IrScBa (P4/nmm, No. 129)
functional: r2SCAN
enthalpy of formation: -0.61 eV per atom